With r2SCAN, we obtain for the (210) surface of RbCuZrS3 (Pnma) a surface energy of 0.45 J/m2.
With r2SCAN+U, without spin-orbit coupling, at 300 K, we obtain for InVI3 (Cmcm) a density-of-states mass of the electrons of 7.05 mₑ and a density-of-states mass of the holes of 4.14 mₑ.
With r2SCAN, we obtain for gadolinium protactinium zirconium oxide (GdPaZr6O16) (P1) an energy of formation of -3.75 eV/atom.
With r2SCAN, we obtain for KLaTiOF6 (P21) an energy of formation of -3.81 eV/atom.
With r2SCAN, we obtain for the H interstitial in titanium niobium carbide (TiNbC2) (I41/amd) (remark: in a cell of 16 atoms) a binding energy of one added H atom of -1.42 eV and a volume that one added H atom takes up of 2.9 Å³.
With PET-OMat, anharmonic (SCPH), on a structure that the potential relaxed and DFT didn't, we obtain for manganese gallium oxide (MnGaO3) (P-1) (temperature: 300) a lowest static frequency in the superlattice at 300 K by SCPH in a learned potential of 68 cm⁻¹, a static frequency of the softest mode that doubles the cell at 300 K by SCPH in a learned potential of 71 cm⁻¹, an anharmonicity σ, with zero-point motion, at 300 K by SCPH in a learned potential of 0.22, a vibrational free energy at 300 K by SCPH in a learned potential of 42.1 meV per atom, a temperature from which it is stable by SCPH in a learned potential of 0.0 K and an anharmonicity σ, without zero-point motion, at 300 K by SCPH in a learned potential of 0.20.
Calculations on Hf2SnSiO8 (I-42m) with r2SCAN yield a volume of 10.5 Å³/atom.
With r2SCAN+U, we obtain for Ba16Cu7Hf2Te7O48 (P4/mmm) a largest atomic moment of 0.73 μB, a magnetisation of 0.00 T and a lead of parallel spins over the best other order of -11.5 meV per magnetic atom.
With r2SCAN, we obtain for LiSiB6 (11-23) (R-3m) a work function of 3.95 eV.
With r2SCAN+rVV10, we obtain for a (110)-oriented surface of lithium palladium scandium telluride (LiPd2ScTe2) (I-42d) a surface energy of 0.96 J/m2.
With a learned potential, on slabs that it relaxed and DFT didn't, we obtain for cadmium zinc selenide (CdZn3Se4) (P-43m) a mean surface energy of the equilibrium shape, from slabs that a learned potential relaxed and DFT didn't of 0.54 J/m², a share of the equilibrium shape on its main form of face, from slabs that a learned potential relaxed and DFT didn't of 96 %, a flatness of the equilibrium shape, from slabs that a learned potential relaxed and DFT didn't of 1, an elongation of the equilibrium shape, from slabs that a learned potential relaxed and DFT didn't of 1 and a sphericity of the equilibrium shape, from slabs that a learned potential relaxed and DFT didn't of 0.92.
With r2SCAN, we obtain for SnGe2O4 (Pbam) a density of 5.63 g/cm³, an energy above competing phases of 79 meV/atom and a cohesive energy of 4.70 eV/atom.
Calculations on a (311)-oriented surface of titanium rhenium oxide (Ti4Re2O) (Fd-3m) with r2SCAN yield a surface energy of 2.48 J/m2.
Calculations on La2Ta2O7Cl2 (C2/m) with r2SCAN yield an energy of formation of -3.26 eV/atom.
Calculations on magnesium nickel scandium oxide (Mg10Ni5Sc4O21) (C2/m) with HSE06 (on a learned potential's structures, which DFT didn't relax again where its forces were small, with any size correction from that potential's own relaxations, and in HSE06's lattice) yield a migration barrier for interstitial Cu along the easiest path, by HSE06 of 3.41 eV.
With r2SCAN, we obtain for Ru5Rh7 intermetallic (R3m) a net moment of 0.00 μB/atom.
Calculations on KLaCo4Ge2As2 (P4/mmm) with r2SCAN yield a mean surface energy of the equilibrium shape of 0.69 J/m², a share of the equilibrium shape on its main form of face of 43 %, a flatness of the equilibrium shape of 2.67, an elongation of the equilibrium shape of 1, a sphericity of the equilibrium shape of 0.81 and a formation energy of a 5 nm particle of -0.312 eV per atom.
With r2SCAN+rVV10, we obtain for BeHfTe (P63/mmc) a net moment of 0.00 μB/atom.
Calculations on a (-131)-oriented surface of TlDy15O23(O2) (P1) with r2SCAN yield a surface energy of 1.06 J/m2.
With r2SCAN+rVV10, we obtain for MgInAlS4 (Pnma) a density of 3.34 g/cm³, an energy above competing phases of -6 meV/atom and a cohesive energy of 4.16 eV/atom.
Calculations on the (112) surface of Sc2SiAs (I41/amd) with r2SCAN yield a work function of 4.04 eV.
With r2SCAN, we obtain for Hf3Cu2Ag intermetallic (P4/nmm) a density of 12.08 g/cm³, a cohesive energy of 5.02 eV/atom and a states at Fermi level of 0.633 per eV per atom.
With r2SCAN, we obtain for K4Sn2GeSi (I-4) a volume of 34.4 Å³/atom.
With r2SCAN, we obtain for Ti13Nb2Al3Sb9 (P63/mcm) a shear modulus of 72 GPa and a Young's modulus of 182 GPa.